Calculated properties

Within DFT (PBE), tetragonal CuSrSb2 (space group P4/nmm) is found to have a net spin moment of 0.0 μB per atom.
SCl5F (space group P-43m) was studied in r2SCAN+D4, where its calculated density equals 1.88 g cm⁻³ and its energy relative to competing phases equals 196 meV per atom.